At the DFT (PBEsol) level, CsCl-type CoSi in #221 shows a ΔHf of -0.53 eV per atom. In the lab, CoSi (P213) shows a formation enthalpy of -100 kJ/mol (298 K). At the r2SCAN+rVV10 level, Ca2GeI6 in #166 (lattice parameters set to Sr2GeI6 values) shows a calculated bandgap of 1.96 eV. According to DSH, Cs2Rb2OIBr in #107 has a calculated bandgap of 4.26 eV. According to hybrid DFT (HSE06), Ta2Cr3Mn in #166 (lattice parameters set to Ta2V3Mn values) has a calculated bandgap of 0.00 eV.